Computed values

ZnHg2CdS4 (#8) by Stillinger-Weber (force field) -> min. optical phonon freq. at Γ (imag. as negative) 62.27 cm⁻¹
TaNbAsP (Imm2) by PET-OMAD-S (machine-learned potential) -> min. optical phonon freq. at Γ (imag. as negative) 147.0 cm⁻¹
Pb2Si3C5 (#5) by DFT-PBE -> min. optical phonon freq. at Γ (imag. as negative) 116.5 cm⁻¹
PtPdGeSi (Pmn21) by MACE-MPA-0 (machine-learned potential) -> min. optical phonon freq. at Γ (imag. as negative) 52.84 cm⁻¹
magnesium titanium trioxide (MgTiO3) (#12) by DFT-PBEsol -> min. optical phonon freq. at Γ (imag. as negative) 131.3 cm⁻¹, mean electronic dielectric constant ε∞ 4.552, n_avg (long-wavelength limit, mean over directions) 2.134; vs measured: MgTiO3 (geikielite (hexagonal), R-3): refractive index = 2.19 (mean index)
Ni3Au2 (R-3m) by EAM (force field) -> min. optical phonon freq. at Γ (imag. as negative) 40.00 cm⁻¹
SnGeSeTe (#8) by PET-OMat-S (machine-learned potential) -> min. optical phonon freq. at Γ (imag. as negative) 37.31 cm⁻¹
InSc4N5 (#71) by SevenNet-l3i5 (machine-learned potential) -> min. optical phonon freq. at Γ (imag. as negative) 112.8 cm⁻¹